compound  space group  method  result
Al2AuIr2NiTi2  P-4m2  r2SCAN meta-GGA  unscreened Drude plasma frequency ħω_p 1.66 eV; minimum principal-axis bare plasma energy ħω_p,min 1.56 eV; lowest plasmon frequency 16.57 eV; α_s (opaque sample) 45 %; daylight transmittance of a 10 nm film 20 %; energy width ΔE of the hyperbolic window 0.00 eV
Ge3La2PPt4  P-4m2  r2SCAN meta-GGA  unscreened Drude plasma frequency ħω_p 4.22 eV; minimum principal-axis bare plasma energy ħω_p,min 2.46 eV; lowest plasmon frequency 15.47 eV; α_s (opaque sample) 45 %; daylight transmittance of a 10 nm film 32 %; energy width ΔE of the hyperbolic window 0.00 eV
AuInLaSr  F-43m  r2SCAN meta-GGA  unscreened Drude plasma frequency ħω_p 4.38 eV; lowest plasmon frequency 10.87 eV; quasi-static Q_LSPR (−ε_1/ε_2) at 633 nm 0.31; α_s (opaque sample) 41 %; daylight transmittance of a 10 nm film 31 %; mean interband ε″ (800–2500 nm) 26
FeCoGe4  I4/mcm  r2SCAN meta-GGA  unscreened Drude plasma frequency ħω_p 1.97 eV; lowest plasmon frequency 18.76 eV; α_s (opaque sample) 41 %; daylight transmittance of a 10 nm film 15 %; energy width ΔE of the hyperbolic window 0.00 eV; mean interband ε″ (800–2500 nm) 43
Ir3Mn2Ni3  Pmmm  r2SCAN meta-GGA  unscreened Drude plasma frequency ħω_p 4.47 eV; minimum principal-axis bare plasma energy ħω_p,min 3.17 eV; lowest plasmon frequency 23.74 eV; quasi-static Q_LSPR (−ε_1/ε_2) at 633 nm 0.18; α_s (opaque sample) 31 %; daylight transmittance of a 10 nm film 12 %
InS2Zr  P-3m1  r2SCAN meta-GGA  unscreened Drude plasma frequency ħω_p 3.98 eV; minimum principal-axis bare plasma energy ħω_p,min 2.56 eV; lowest plasmon frequency 1.94 eV; width of the transparent window on the high-energy side of the plasmon 0.00 eV; α_s (opaque sample) 57 %; daylight transmittance of a 10 nm film 64 %
Sc6Ni5Ga  Cmmm  r2SCAN meta-GGA  unscreened Drude plasma frequency ħω_p 5.08 eV; minimum principal-axis bare plasma energy ħω_p,min 4.77 eV; lowest plasmon frequency 13.72 eV; α_s (opaque sample) 42 %; daylight transmittance of a 10 nm film 45 %; energy width ΔE of the hyperbolic window 0.00 eV
Ca4GaSn3  Pmm2  r2SCAN meta-GGA  unscreened Drude plasma frequency ħω_p 2.38 eV; minimum principal-axis bare plasma energy ħω_p,min 0.95 eV; lowest plasmon frequency 12.17 eV; α_s (opaque sample) 56 %; daylight transmittance of a 10 nm film 25 %; energy width ΔE of the hyperbolic window 0.60 eV
AlMg8Pd2  C2/m  r2SCAN meta-GGA  unscreened Drude plasma frequency ħω_p 5.28 eV; minimum principal-axis bare plasma energy ħω_p,min 4.93 eV; lowest plasmon frequency 10.33 eV; quasi-static Q_LSPR (−ε_1/ε_2) at 633 nm 1.9; α_s (opaque sample) 17 %; daylight transmittance of a 10 nm film 25 %
AuCaGaMg  Cmc2_1  r2SCAN meta-GGA  unscreened Drude plasma frequency ħω_p 4.36 eV; minimum principal-axis bare plasma energy ħω_p,min 3.61 eV; lowest plasmon frequency 10.77 eV; α_s (opaque sample) 39 %; daylight transmittance of a 10 nm film 24 %; energy width ΔE of the hyperbolic window 0.00 eV
AuCa2Pd3Sb4  P-4m2  r2SCAN meta-GGA  unscreened Drude plasma frequency ħω_p 4.00 eV; minimum principal-axis bare plasma energy ħω_p,min 3.49 eV; lowest plasmon frequency 13.25 eV; quasi-static Q_LSPR (−ε_1/ε_2) at 633 nm 0.37; α_s (opaque sample) 42 %; daylight transmittance of a 10 nm film 47 %
CaCuLaPt  F-43m  r2SCAN meta-GGA  unscreened Drude plasma frequency ħω_p 4.69 eV; lowest plasmon frequency 10.34 eV; α_s (opaque sample) 44 %; daylight transmittance of a 10 nm film 28 %; mean interband ε″ (800–2500 nm) 24
Y3NiRh2In3  P-62m  r2SCAN meta-GGA  unscreened Drude plasma frequency ħω_p 3.67 eV; minimum principal-axis bare plasma energy ħω_p,min 2.80 eV; lowest plasmon frequency 13.17 eV; α_s (opaque sample) 40 %; daylight transmittance of a 10 nm film 24 %; energy width ΔE of the hyperbolic window 0.00 eV
AuCa3Cu  C2/m  r2SCAN meta-GGA  unscreened Drude plasma frequency ħω_p 3.21 eV; minimum principal-axis bare plasma energy ħω_p,min 2.87 eV; lowest plasmon frequency 10.06 eV; quasi-static Q_LSPR (−ε_1/ε_2) at 633 nm 1.4; α_s (opaque sample) 30 %; daylight transmittance of a 10 nm film 52 %
CuAl3  P42/n  r2SCAN meta-GGA  unscreened Drude plasma frequency ħω_p 6.01 eV; minimum principal-axis bare plasma energy ħω_p,min 5.41 eV; lowest plasmon frequency 16.17 eV; quasi-static Q_LSPR (−ε_1/ε_2) at 633 nm 0.82; α_s (opaque sample) 19 %; daylight transmittance of a 10 nm film 8 %
Au3Ga4IrSr2  P-4m2  r2SCAN meta-GGA  unscreened Drude plasma frequency ħω_p 4.09 eV; minimum principal-axis bare plasma energy ħω_p,min 1.51 eV; lowest plasmon frequency 12.11 eV; quasi-static Q_LSPR (−ε_1/ε_2) at 633 nm 0.79; α_s (opaque sample) 33 %; daylight transmittance of a 10 nm film 32 %
Au10BaCa  Pmmm  r2SCAN meta-GGA  unscreened Drude plasma frequency ħω_p 5.31 eV; minimum principal-axis bare plasma energy ħω_p,min 4.23 eV; quasi-static Q_LSPR (−ε_1/ε_2) at 633 nm 0.39; α_s (opaque sample) 34 %; daylight transmittance of a 10 nm film 42 %; energy width ΔE of the hyperbolic window 0.00 eV
Zr3InCN  P-3m1  r2SCAN meta-GGA  unscreened Drude plasma frequency ħω_p 2.79 eV; minimum principal-axis bare plasma energy ħω_p,min 1.50 eV; lowest plasmon frequency 14.54 eV; α_s (opaque sample) 45 %; daylight transmittance of a 10 nm film 24 %; energy width ΔE of the hyperbolic window 0.00 eV
AlIr2Mg3  Fd-3m  r2SCAN meta-GGA  unscreened Drude plasma frequency ħω_p 3.22 eV; lowest plasmon frequency 19.15 eV; α_s (opaque sample) 44 %; daylight transmittance of a 10 nm film 24 %; mean interband ε″ (800–2500 nm) 32
Pb3Y  Pm-3m  r2SCAN meta-GGA  unscreened Drude plasma frequency ħω_p 6.99 eV; lowest plasmon frequency 13.08 eV; quasi-static Q_LSPR (−ε_1/ε_2) at 633 nm 0.87; α_s (opaque sample) 25 %; daylight transmittance of a 10 nm film 20 %; mean interband ε″ (800–2500 nm) 43
NiPtRhV  I-4m2  r2SCAN meta-GGA  unscreened Drude plasma frequency ħω_p 3.93 eV; lowest plasmon frequency 22.67 eV; α_s (opaque sample) 32 %; daylight transmittance of a 10 nm film 7 %; energy width ΔE of the hyperbolic window 0.00 eV; mean interband ε″ (800–2500 nm) 56
NSc2ZnZr  P4/mmm  r2SCAN meta-GGA  unscreened Drude plasma frequency ħω_p 3.18 eV; minimum principal-axis bare plasma energy ħω_p,min 2.73 eV; lowest plasmon frequency 9.03 eV; α_s (opaque sample) 52 %; daylight transmittance of a 10 nm film 20 %; energy width ΔE of the hyperbolic window 0.05 eV
Ir4Ti4Zr5  I4/m  r2SCAN meta-GGA  unscreened Drude plasma frequency ħω_p 2.34 eV; minimum principal-axis bare plasma energy ħω_p,min 2.23 eV; lowest plasmon frequency 15.94 eV; α_s (opaque sample) 43 %; daylight transmittance of a 10 nm film 24 %; energy width ΔE of the hyperbolic window 0.00 eV
In14K3Mg20  Pm-3m  r2SCAN meta-GGA  unscreened Drude plasma frequency ħω_p 2.45 eV; lowest plasmon frequency 11.01 eV; quasi-static Q_LSPR (−ε_1/ε_2) at 633 nm 0.11; α_s (opaque sample) 34 %; daylight transmittance of a 10 nm film 11 %; mean interband ε″ (800–2500 nm) 41